Crystal, Symmetry, Method, Result
Ba₃MgTiWO₉, P6₃mc, DFT-HSE06, computed VBM–CBM gap 4.3 eV
G-phase Nb₆Ni₁₆Ge₇, -, DFT-r2SCAN, "lightness in the CIE L*a*b* color space 80; CIELAB a* (+ red, − green) 0.00; b* (CIELAB color) 3; C*ab 3"
La₂Zn₄Ga₃Al, P-4m2, DFT-r2SCAN, mean imaginary dielectric constant ε₂ due to interband transitions at wavelengths of 800 to 2500 nm 28
PdRh₂Te₂, Ibam, DFT-r2SCAN, tellurium 5p occupation number per atom 3.9; band center ε_5p − EF of occupied Te states -4.79 eV
KAsO3, Pbcn, DFT-r2SCAN, minimum As–O interatomic distance 1.63 Å; minimum K–O interatomic distance 2.76 Å
Sc₅SbS₄, Immm, DFT-r2SCAN, elastic constant C11 166 GPa; elastic constant C12 30.9 GPa; elastic constant C13 88.9 GPa; elastic constant C22 215 GPa; elastic constant C23 30.6 GPa; elastic constant C33 170 GPa
Cu₂FeGeS₄, Pmn2₁, DFT-r2SCAN, "copper 3d occupation number per atom 9.7; copper 3d band centre (filled states only, valence band top at zero) -1.98 eV; iron 3d occupation number per atom 6.4; iron 3d band centre (filled states only, valence band top at zero) -2.99 eV; germanium 4s occupation number per atom 1.3; germanium 4s band centre (filled states only, valence band top at zero) -10.66 eV"
Y₅In₂O₂, Imma, DFT-r2SCAN, real part of the dielectric function at 633 nm 1.0; imaginary part of the dielectric function at 633 nm 16
Zr₆Ge₂B, P-62m, DFT-r2SCAN, R at λ = 450 nm 36 %; R at λ = 550 nm 53 %; R at λ = 633 nm 60 %; R at λ = 650 nm 60 %
MnC₄N₆, P4₂/mnm, r2SCAN shifted to the HSE06 gap, RI at 589 nm (polarization ⊥ c) 1.49; refractive index n in the crystallographic c direction at λ = 589 nm 1.98
Mg₁₄CoCrO₁₆, P4/mmm, r2SCAN+U, average Bader volume per Mg atom 4.5 Å3; average Bader volume per Co atom 9.8 Å3; average Bader volume per Cr atom 8.3 Å3; average Bader volume per O atom 13.7 Å3
C₁₀H₂₁NO₇Zn, P-1, r2SCAN+rVV10 shifted to the HSE06 gap, "threshold energy for direct absorption of 1 per micrometer 6.68 eV; computed absorption edge offset above Eg 0.11 eV; threshold energy for direct absorption of 10 per micrometer 7.59 eV; linear absorption coefficient (direct transitions, 589 nm) 0.00 per μm; ideal solar conversion efficiency of a 0.5 micron thick PV cell without phonon-assisted absorption 0.0 %"